SiCl3I/MoSi2(10-11) (hexagonal phase, Si termination) by RPBE//rev-vdW-DF2 (remark: the same calculation in rev-vdW-DF2 missed its lab check) → adsorption energy (negative if bound) 0.26 eV, formation energy (against HCl(g), SiH4(g), HI(g) and H2(g)) -2.36 eV
transition state of the gas-phase oxygen transfer CoCp(CO) + N2O → CoOCp(CO) + N2, triplet PES, step 1/2 by ωB97X-D3(BJ) → magnitude of the imaginary frequency 298 cm-1, Co-N distance (shorter additional bond between the two reactants) 2.22 Å, Co-N Mayer bond order (shorter additional bond between the two reactants) 0.39, Co-N distance (longer additional bond between the two reactants) 2.41 Å, Co-N Mayer bond order (longer additional bond between the two reactants) 0.13, total Hirshfeld charge on the first reactant's atoms 0.34 e
gas-phase dissociative electron attachment e⁻ + Ga(iPr)3 → Ga(iPr)2 + iPr⁻ by ωB97M-V//ωB97X-D3(BJ) (remark: not checked against measurements) → thermochemical threshold energy at 0 K 3.05 eV
bare Ru(0001) versus methylated amorphous SiO2 (a model of SiOCH), with 2.8 Si-CH3 and 1.4 OH per nm², initial uptake of bis(acetylacetonato)dicarbonylruthenium after the inhibitor aniline (100 Pa; a full layer wherever it stays), precursor at 10 Pa by transition-state theory on r2SCAN+rVV10 (no better than guessing on published processes) (remark: this method missed its lab check on sticking probabilities; first steps on ideal surfaces, not a film's selectivity; one patch of a glass that a learned potential made; the limits are for a further step that takes 1 s or no time; the slab may have a lower form; this approach missed its lab check on selectivity; uptake on Ru(0001) may be too high; uptake on SiOCH is rough) → lower limit of log10 of the uptake rate on Ru(0001) over that on SiOCH (150 °C) 10.5, upper limit of log10 of the uptake rate on Ru(0001) over that on SiOCH (150 °C) 12.1
gas-phase reaction SiMe3(NC4H8) → SiMe2(NC4H8) + Me, NC4H8: pyrrolidino by a collision-limit estimate on ωB97M(2)//PBE0-D3(BJ) (remark: not checked against measurements) → log10 of an upper bound on the high-pressure rate constant in s⁻¹ (200 °C) -23.9, log10 of an upper bound on the high-pressure rate constant in s⁻¹ (300 °C) -16.5, log10 of an upper bound on the high-pressure rate constant in s⁻¹ (400 °C) -11.3
amorphous oxide of Ga and Zn in the atomic ratio 2:1, Ga atom (bonded to 4 O at 1.83 to 1.90 Å) (the 3rd highest in coupling of 3 such), melt-quench model no. 1, without defects by HSE06 on r2SCAN geometries (remark: such values missed their lab check; a learned potential made the glass) → quadrupole coupling C_Q of ⁷¹Ga -20.8 MHz
the reaction C2H2* → CHC* + H* on Ni/Si-terminated NiSi(111) precovered with 13.0 Si per nm², 1.16 nm² cell by rev-vdW-DF2 (remark: not checked against measurements) → reaction energy (each species adsorbed separately) 0.57 eV
SrNbO3 [#62], r2SCAN-relaxed structure, a < c < b by r2SCAN + SOC + Boltzmann transport with a constant mean free path (remark: not checked against measurements) → transverse orbital magnetoresistance Δρ/ρ (averaged over three axes, with field times mean free path at 100 T nm) 1.0 %, transverse orbital magnetoresistance Δρ/ρ (averaged over three axes, with field times mean free path at 1000 T nm) 18 %, longitudinal orbital magnetoresistance Δρ/ρ (averaged over three axes, with field times mean free path at 100 T nm) 0.17 %, longitudinal orbital magnetoresistance Δρ/ρ (averaged over three axes, with field times mean free path at 1000 T nm) 3.9 %